First-principles data

| Formula | Space group | Functional | Exfoliation energy [meV/Å²] | Exfoliation energy without the dispersion term [meV/Å²] |
|---|---|---|---|---|
| Ta4Ni20Po3TeSe4 | Amm2 | r²SCAN+rVV10 | 34.1 | 11.4 |